DFT results

r2SCAN run on Mg-Ga-Sn compound Mg₅GaSn (P4/mmm) (remark: doubtful) finished: electronic density of states near the Fermi level (within about 0.4 eV) = 0.245 states/eV per atom
r2SCAN run on Yb-Cu-Al compound YbCu₄Al₈ (Immm), neutral Yb antisite on the Al site (14-fold site), 26-atom host supercell (remark: doubtful) finished: electronic density of states near the Fermi level (within about 0.4 eV) = 0.899 states/eV per atom
r²SCAN+SOC run on Ti-Ru-Al compound TiRuAl₅ (P4/mmm), Zr substituting for Ti, site fraction 1/4 finished: electronic density of states near the Fermi level (within about 0.4 eV) = 0.380 states/eV per atom
rev-vdW-DF2 run on ordered LaPd₂As₁.₅P₀.₅ (P-4m2) finished: electronic density of states near the Fermi level (within about 0.4 eV) = 0.353 states/eV per atom